{"compound": "HfV6O17", "space_group": "C2, #5", "method": "HSE06", "theoretical E_gap [eV]": 3.51}